[PET-OMAD-S (machine-learned potential)] RhZn in Pm-3m: volume = 13 Å³/atom
[r2SCAN] SnSi5Ge8 in Cm: mean distance from Sn to its 4 nearest neighbours = 2.586 Å, mean distance from Si to its 4 nearest neighbours = 2.418 Å
[PBEsol] 2H delafossite AgAlO2 (remark: doubtful): hole mass (harmonic mean over directions) = 3.018 m_e
[HSE06+D3(BJ)] Sb3AsSe6 in P21/m, bismuth replacing arsenic, 1 out of 4: theoretical widest gap near the Fermi level = 0.550 eV, theoretical gap between filled and empty levels = 0.550 eV
[r2SCAN] Cs2IrCl4Br2 in I4/mmm: density of states within about 0.4 eV of the Fermi level = 0.550 states/eV per atom, spin polarisation near the Fermi level = -55.82 %, largest spin moment on one atom = 0.616 μB
[rVV10] NiSe (nickel selenide) in R-3m: density of states within about 0.2 eV of the Fermi level = 0.823 states/eV per atom, mean Fermi velocity = 3.802 10⁵ m/s
[HSE06] ZnO (zinc oxide) in Pbca, (010) surface plane, 9.6 Å thick layer: ionization energy = 6.9 eV; vs experimental value: ZnO (P63mc): ionisation energy = 7.82 eV (photoemission threshold)
[HSE06] W3MoS2Te6 in Pmm2, antimony replacing tungsten (site 3 of 3), 1 out of 6: theoretical gap between filled and empty levels = 0.000 eV
[PBEsol] SrCa2Ga intermetallic in P4/mmm, (110) surface plane, 5.3 Å thick layer: work function = 2.8 eV
[optB88-vdW] Y4InSe3 in I4/mmm: density of states within about 0.4 eV of the Fermi level = 0.331 states/eV per atom
[BEEF-vdW] Au7Zn2Ga2 intermetallic in Imm2, (010) surface plane, 18.5 Å thick layer: work function = 4.9 eV
[rVV10] PdTe4 in P-1: density of states within about 0.4 eV of the Fermi level = 0.556 states/eV per atom
[PBEsol] Cs2TeCl4I2 in I4/mmm, neutral antisite iodine on the tellurium sublattice, 36-atom supercell, referenced to the pure elements: formation energy = 2.4 eV
[PBEsol] Ta5Nb4 in Fmmm: formation energy = 0.0 eV/atom
[r²SCAN+rVV10] NiBF5 in C2/c: net spin moment of the cell = 8 μB, largest spin moment on one atom = 1.765 μB
[TASK] (110)-oriented NaO2Cl surface in C2/c, 12.9 Å thick layer: ionization energy = 4.7 eV